DFT results

ordered Rb0.5Li0.5Br in Immm | RS-DDH | computed largest spacing between adjacent energy levels near the Fermi level 7.044 eV | computed E_LUMO − E_HOMO 7.044 eV
zirconium vanadium sulfide (ZrVS4) in Pc, (0 1 0) surface, film 12.0 angstroms in thickness | BLYP | magnetization M 0.17 μB/atom
rutile-type calcium chloride, (1 0 1) surface, film 3.5 angstroms in thickness | vdW-DF | conduction band minimum below the vacuum level 2.31 eV
barium strontium lead germanide (BaSrPbGe) in C2 | PET-OMAD-S (machine-learned potential) | volume per atom 34.1 Å³/atom
intermetallic Ta2Ru in Cmcm, neutral vacancy on the tantalum sublattice (next to 6 Ru and 8 Ta), 36-atom supercell | r2SCAN meta-GGA | density of states N(E) averaged over approximately E_F ± 0.4 eV 0.590 states/eV per atom
intermetallic Y3CuAl5 in P-62m, (10-10) surface, film 12.0 angstroms in thickness | GGA-PBEsol | workfunction 3.40 eV
PbSSeSn in Cm | PET-OMat-S (machine-learned potential) | arithmetic mean of the Voigt and Reuss shear moduli 15.65 GPa | isotropic Young's modulus in the Voigt–Reuss–Hill (VRH) scheme 40.67 GPa | ν_VRH 0.299 | polycrystalline longitudinal sound velocity 2.891 km s⁻¹ | polycrystalline transverse sound velocity 1.546 km s⁻¹ | θ_D^el 169.9 K
intermetallic NbPt12Zn3 in P4/mmm, gold-on-platinum substitution (site 1 of 5), sublattice concentration 1/24 | r2SCAN meta-GGA | density of states N(E) averaged over approximately E_F ± 0.4 eV 0.617 states/eV per atom
yttrium bismuth sulfide (Y5Bi4S) in I4/m, neutral antisite sulfur on the bismuth sublattice, 30-atom supercell | TASK | density of states N(E) averaged over approximately E_F ± 0.4 eV 0.275 states/eV per atom
intermetallic Ba2Ag3In6 in P31m, neutral antisite indium on the barium sublattice, 33-atom simulation cell, with respect to the elemental phases | BEEF-vdW (remark: doubtful: it includes the strain energy of another functional's geometry) | formation energy E_f 1.96 eV
intermetallic Fe7Pt6 in R-3m, (10-11) surface, film 4.1 angstroms in thickness | PET-OMat-S (machine-learned potential) | surface energy σ 1.91 J/m2
zirconium titanium germanide (ZrTiGe) in I4/mmm, (0 0 1) surface, film 14.8 angstroms in thickness | PET-OMat-S (machine-learned potential) | surface energy σ 1.41 J/m2
intermetallic Sc3Pt2Au in P4/mmm, neutral vacancy on the platinum sublattice, 24-atom supercell | GGA-PBEsol (remark: doubtful: the average over energy may be far from the value at the Fermi level itself, and can even change the other way) | density of states N(E) averaged over approximately E_F ± 0.4 eV 0.740 states/eV per atom
tungsten ruthenium nickel silicide (WRuNi2Si5) in C2 | GGA-PBEsol | volume per atom 14.1 Å³/atom
YAgS2 in P-421m, (001) surface, 12.2 Å film | HISS | IP 6.20 eV
ZrPt4HgAu3 in Fmm2 | r2SCAN meta-GGA | ΔH_f -0.29 eV atom⁻¹
CNb10Si6 in P-31m | r2SCAN meta-GGA | unit cell dimension a 7.566 Å | c 5.248 Å
lead zirconium niobium oxide (Pb2ZrNbO6) in R3m, copper-on-lead substitution (site 1 of 2), sublattice concentration 1/8 | r2SCAN meta-GGA | unit cell dimension a 5.803 Å | c 14.39 Å | mean dopant-site bond length (CN = 3) 2.168 Å | ΔV_atom/V_atom -0.676 %
ordered K0.5Na0.5GeAs in P3m1, (11-20) surface, film 7.6 angstroms in thickness | PET-OMAD-S (machine-learned potential) | surface energy σ 0.49 J/m2
BaNi2As2O8 in R-3, Ge substituting for As, 1 in 8 | r2SCAN+rVV10 | total spin magnetic moment of the cell 15 μB | maximum local spin moment 1.682 μB
F6HSnTl in P1 | DD-RSH-CAM | computed largest spacing between adjacent energy levels near the Fermi level 7.679 eV | computed E_LUMO − E_HOMO 7.679 eV
yttrium iron fluoride (YFeF6) in C2/m, (1 0 0) surface, film 13.1 angstroms in thickness | GGA-PBEsol | mean nearest-neighbour distance 1.944 Å | z_max − z_min of the slab's atomic positions 13.85 Å | separation of the closest pair of atoms 1.786 Å
barium hafnium oxide (Ba2HfO4) in I4/mmm, tantalum-on-hafnium substitution, sublattice concentration 1/5 | r2SCAN meta-GGA (remark: doubtful: the moment doesn't fit the electron count, so bands are partly filled on this k-mesh) | total spin magnetic moment of the cell 0.628 μB | maximum local spin moment 0.265 μB
intermetallic La2Ir3AgGa4 in P-4m2, neutral interstitial iridium, 30-atom simulation cell, with respect to the elemental phases | HSE06 hybrid DFT (remark: doubtful: it includes the strain energy of another functional's geometry) | formation energy E_f 0.49 eV